DFT results

With PBEsol, we obtain for neutral Sb<sub>Au</sub> in Au<sub>4</sub>SrSb [F-43m, no. 216] (24 atoms per supercell) a DOS within ~0.4 eV of E<sub>F</sub> of 0.265 states/eV per atom.
With N12, we obtain for O<sub>N</sub> in SnZr<sub>3</sub>N [Cmcm, no. 63] (1-in-6 replacement) a DOS within ~0.4 eV of E<sub>F</sub> of 0.519 states/eV per atom.
Calculations on Y<sub>2</sub>CaSe<sub>4</sub>(110) [Imma, no. 74] (5.8 Å thick film) with HSEsol+SOC yield a calculated energy band gap of 2.90 eV.
With rev-vdW-DF2, we obtain for CdZn2Se2Te [P3m1] a hole conductivity effective mass (directional harmonic mean) of 0.158 m_0.
Calculations on a (110) film of Sr4Ca3 (about 10 Å thick ({110} on the underlying cubic axes), with Y for the outermost Ca) with HSE06 yield a vacuum work function of 2.70 eV.
With LDA, we obtain for the (11-20) surface of IrB3 [P-6m2] (7.3 Å film) (remark: doubtful: it includes the strain energy of another functional's geometry) a surface energy γ of 2.39 J m-2.
With r2SCAN, we obtain for V2Al [I4/mmm] a calculated energy band gap of 0.00 eV.
Calculations on the (11-20) surface of La2LuScO6 [P-6m2] (7.5 Å film) with HSE06 yield a calculated direct band gap of 4.216 eV.
Calculations on barite-type CrBaO<sub>4</sub>(100) (4.5 Å thick film) with PBEsol yield a surface energy γ of 0.37 J m-2.
With r2SCAN+D3(BJ)-ATM, we obtain for AlCu<sub>2</sub>(001) [I4<sub>1</sub>/amd, no. 141] (16.7 Å thick film) a vacuum work function of 4.60 eV.
Calculations on AlFeCu<sub>2</sub>O<sub>4</sub>(11-20) [P-3m1, no. 164] (4.2 Å thick film) with PET-OMat-S (machine-learned potential) yield a surface energy γ of 1.20 J m-2.
With HSE06, we obtain for Mo<sub>W</sub> in WMnN<sub>2</sub> [P6<sub>3</sub>/mmc, no. 194] (1-in-8 replacement) (remark: doubtful: it includes the strain energy of another functional's geometry) a ΔE<sub>sub</sub> of 0.14 eV.
Calculations on InNbMg<sub>2</sub> [P4/mmm, no. 123] with HSE06 yield a DOS within ~0.4 eV of E<sub>F</sub> of 0.283 states/eV per atom.
With HISS, we obtain for NiCa<sub>6</sub>As<sub>2</sub>(10-10) [P-62m, no. 189] (6.8 Å thick film) (remark: doubtful: it includes the strain energy of another functional's geometry) a surface energy γ of 0.47 J m-2.
Calculations on Mo<sub>8</sub>W<sub>2</sub>Ta [C2/m, no. 12] with EAM (force field) yield a volume per atom of 15.9 Å^3/atom.
Calculations on Cd<sub>2</sub>RaAs<sub>2</sub> [P-3m1, no. 164] with HSE06 yield a calculated widest gap in the density of states around E<sub>F</sub> of 0.679 eV and a calculated gap between the highest occupied and lowest unoccupied levels of 0.679 eV.
Calculations on Ga6PAs5 [R3] with evGW@r2SCAN yield a calculated widest gap in the density of states around E<sub>F</sub> of 1.727 eV and a calculated gap between the highest occupied and lowest unoccupied levels of 1.727 eV.
Calculations on Ag<sub>2</sub>SiTe<sub>3</sub> [Imm2, no. 44] with PBEsol yield a bulk elastic modulus of 50 GPa.
With HISS, we obtain for the (100) surface of Ca4ZnO5 [I4] (11.0 Å film) an electron affinity of 1.00 eV.
With PBEsol, we obtain for neutral Pd<sub>Zn</sub> in ZnPdIr<sub>2</sub>Sc<sub>4</sub> [R-3m, no. 166] (32 atoms per supercell) a DOS within ~0.4 eV of E<sub>F</sub> of 0.548 states/eV per atom.
Calculations on ZnTa<sub>8</sub>(110) [I4/mmm, no. 139] (13.6 Å thick film) with r2SCAN+SOC (remark: doubtful: it includes the strain energy of another functional's geometry) yield a surface energy γ of 2.75 J m-2.
With HSE06, we obtain for Pb<sub>Sn</sub> in SnZnY [P6<sub>3</sub>/mmc, no. 194] (1-in-12 replacement) a DOS within ~0.4 eV of E<sub>F</sub> of 0.150 states/eV per atom.
Calculations on Sr5Ca3Si4 [Pm] with r2SCAN yield a unit-cell edge length a of 8.110 Å, a length of lattice vector b of 4.983 Å and a c-axis length of 9.219 Å.
With r2SCAN+D3(BJ), we obtain for Al<sub>Pt</sub> in PtSnSe<sub>4</sub> [P-3m1, no. 164] (doped with 12.5% aluminum) a unit-cell edge length a of 3.768 Å, a c-axis length of 22.90 Å, an average distance from the dopant site to its 6 nearest neighbors of 2.567 Å and a change in average atomic volume of -0.216 %.
With SG4, we obtain for ZnFe<sub>4</sub>Hf<sub>5</sub>(110) [P4/mmm, no. 123] (8.8 Å thick film) a vacuum work function of 4.23 eV.
Calculations on neutral Ge<sub>Mn</sub> in orthorhombic MnCu<sub>2</sub>GeS<sub>4</sub> (pure-element reservoirs, 32-atom supercell) with SevenNet-l3i5 (machine-learned potential) yield a defect formation energy of 1.24 eV.
With HSE06, we obtain for neutral V<sub>Sc</sub> in Ga<sub>2</sub>Sc<sub>2</sub>La [I4/mmm, no. 139] (25 atoms per supercell) a DOS within ~0.4 eV of E<sub>F</sub> of 0.704 states/eV per atom.
Calculations on ZnRh<sub>2</sub>Ge(110) [P4/mmm, no. 123] (4.2 Å thick film) with r2SCAN yield an avg. NN distance r<sub>NN</sub> of 2.558 Å, a slab thickness d between the centres of the outermost atoms of 2.293 Å and a closest atom–atom distance of 2.550 Å.
With PBEsol, we obtain for Pd<sub>Co</sub> (next to 4 Co, 2 Ir and 6 Ni) in Ni<sub>5</sub>Co<sub>6</sub>Ir [Cmmm, no. 65] (1-in-18 replacement) a ΔE<sub>sub</sub> of 0.29 eV.
Calculations on the (010) surface of GaAlBAs3 [Cm] (7.5 Å film) with r2SCAN+rVV10 yield a VBM depth below vacuum of 5.31 eV.
With r2SCAN, we obtain for MoTa<sub>3</sub>As<sub>3</sub>P(010) [Cm, no. 8] (6.7 Å thick film) a surface energy γ of 2.35 J m-2.
With HSE12, we obtain for V2MoMn [Pmma] a DOS within ~0.4 eV of E<sub>F</sub> of 0.424 states/eV per atom.